1. NiAs2 (nickel arsenide) (space group No. 225), +1.5% uniaxial strain along [110], other dimensions held: PBE average DOS within approximately ±0.2 eV of the Fermi level 0.336 states/eV per atom, average electron speed at the Fermi level 5.434 10⁵ m/s, E_strain 1.549 meV atom⁻¹, σ (uniaxial, tension positive) 1.894 GPa
2. TaMoSe4 (tantalum molybdenum selenide) (space group No. 8), -1% biaxial strain in the (100) plane: optB88-vdW average DOS within approximately ±0.2 eV of the Fermi level 0.549 states/eV per atom
3. Bi2Te3-type In2Te3: LDA average DOS within approximately ±0.2 eV of the Fermi level 0.272 states/eV per atom, energy per atom referenced to the Imm2 structure -19.52 meV atom⁻¹
4. Li2AgHF2 (space group No. 164): WC (remark: doubtful) average DOS within approximately ±0.2 eV of the Fermi level 0.081 states/eV per atom
5. Pt3Ni3GeSi2 (space group No. 119), +0.75% biaxial strain in the (001) plane: r²SCAN average DOS within approximately ±0.2 eV of the Fermi level 0.319 states/eV per atom
6. Sn-Bi compound SnBi (space group No. 119): WC average DOS within approximately ±0.2 eV of the Fermi level 0.540 states/eV per atom, average electron speed at the Fermi level 10.52 10⁵ m/s
7. A15 Nb3Sn (space group No. 223): r²SCAN average DOS within approximately ±0.2 eV of the Fermi level 1.386 states/eV per atom
8. Cu-Sn compound CuSn3 (space group No. 221): r²SCAN average DOS within approximately ±0.2 eV of the Fermi level 0.424 states/eV per atom
9. AgCuAuSn (space group F-43m): r²SCAN (remark: doubtful) average DOS within approximately ±0.2 eV of the Fermi level 0.223 states/eV per atom
10. CoSBr (space group No. 59): rVV10 average DOS within approximately ±0.2 eV of the Fermi level 0.281 states/eV per atom, spin polarisation near the Fermi level 17.46 %, largest single-site spin moment (m_max) 0.091 μ_B
11. NbMoO5 (space group Amm2), -0.75% biaxial strain in the (001) plane: PBEsol average DOS within approximately ±0.2 eV of the Fermi level 0.326 states/eV per atom, spin polarisation near the Fermi level -2.98 %, E_strain 2.085 meV atom⁻¹, average in-plane stress (tensile positive) -2.564 GPa
12. AlBNAs (space group No. 25), at 4 GPa: PBEsol average DOS within approximately ±0.2 eV of the Fermi level 0.195 states/eV per atom, average electron speed at the Fermi level 8.429 10⁵ m/s
13. Fe3SnGe (iron tin germanide) (space group No. 160), -0.75% biaxial strain in the (0001) plane: PBE average DOS within approximately ±0.2 eV of the Fermi level 0.558 states/eV per atom, spin polarisation near the Fermi level 14.47 %, largest single-site spin moment (m_max) 2.123 μ_B, E_strain 1.672 meV atom⁻¹, average in-plane stress (tensile positive) -2.328 GPa
14. CdGePSb (space group No. 160): PBE average DOS within approximately ±0.2 eV of the Fermi level 0.520 states/eV per atom, average electron speed at the Fermi level 3.581 10⁵ m/s
15. MgHfSi (space group P63/mmc): WC average DOS within approximately ±0.2 eV of the Fermi level 0.766 states/eV per atom
16. VCo2Ge (vanadium cobalt germanide) (space group No. 225), at 8 GPa: r²SCAN average DOS within approximately ±0.2 eV of the Fermi level 0.670 states/eV per atom, average electron speed at the Fermi level 2.255 10⁵ m/s, spin polarisation near the Fermi level 99.96 %, largest single-site spin moment (m_max) 1.150 μ_B
17. PtSi (platinum silicide) (space group No. 216), at 12 GPa: PBE average DOS within approximately ±0.2 eV of the Fermi level 0.391 states/eV per atom, average electron speed at the Fermi level 9.747 10⁵ m/s
18. Ru-Cd-Al compound RuCd2Al (space group No. 6), on the lattice of NiCd2Al: PBEsol average DOS within approximately ±0.2 eV of the Fermi level 0.772 states/eV per atom
19. Ti-Mo-Ir-Co compound TiMoIr3Co3 (space group No. 115), +2% biaxial strain in the (001) plane: PBE average DOS within approximately ±0.2 eV of the Fermi level 0.767 states/eV per atom, E_strain 13.85 meV atom⁻¹, average in-plane stress (tensile positive) 8.134 GPa
20. β-Nb2N, -3.6% biaxial strain in the (0001) plane: LDA (remark: doubtful: the k-mesh, or the interpolation on it, may be too coarse) average DOS within approximately ±0.2 eV of the Fermi level 0.372 states/eV per atom
21. rock-salt InSe (space group Fm-3m): LDA average DOS within approximately ±0.2 eV of the Fermi level 0.490 states/eV per atom, average electron speed at the Fermi level 8.665 10⁵ m/s
22. W-Pt-Ni compound WPtNi (space group No. 44), +2.4% shear strain between [001] and [100]: PBE average DOS within approximately ±0.2 eV of the Fermi level 0.582 states/eV per atom, average electron speed at the Fermi level 4.581 10⁵ m/s
23. PbSi3C2Ge2 (space group No. 35), -3% uniaxial strain along [001], other dimensions held: PBE average DOS within approximately ±0.2 eV of the Fermi level 0.307 states/eV per atom, E_strain 6.006 meV atom⁻¹, σ (uniaxial, tension positive) -3.793 GPa
24. Ta-Ni-Al compound TaNiAl2 (space group No. 139): LDA average DOS within approximately ±0.2 eV of the Fermi level 0.826 states/eV per atom, average electron speed at the Fermi level 2.673 10⁵ m/s
25. Se (space group C2/m), at 4.5 GPa: PBEsol+D3(BJ) (remark: doubtful) average DOS within approximately ±0.2 eV of the Fermi level 0.124 states/eV per atom
26. 1T-TaSe2: MS2 average DOS within approximately ±0.2 eV of the Fermi level 0.474 states/eV per atom, average electron speed at the Fermi level 5.749 10⁵ m/s
27. Au-Cu-Sn compound AuCuSn2 (space group No. 51): r²SCAN average DOS within approximately ±0.2 eV of the Fermi level 0.330 states/eV per atom
28. NiSi2 (space group Fm-3m): PBE average DOS within approximately ±0.2 eV of the Fermi level 0.304 states/eV per atom, average electron speed at the Fermi level 6.856 10⁵ m/s
29. Ag-Cu-Sn compound Ag2CuSn (space group No. 187): LDA (remark: doubtful) average DOS within approximately ±0.2 eV of the Fermi level 0.309 states/eV per atom
30. B2 RuSi: PBEsol average DOS within approximately ±0.2 eV of the Fermi level 0.118 states/eV per atom
31. MnTe (space group Fm-3m): PBE (remark: not the ground state; doubtful) average DOS within approximately ±0.2 eV of the Fermi level 0.744 states/eV per atom, average electron speed at the Fermi level 5.303 10⁵ m/s
32. fcc Pd, at 5 GPa: LDA average DOS within approximately ±0.2 eV of the Fermi level 2.190 states/eV per atom, average electron speed at the Fermi level 2.880 10⁵ m/s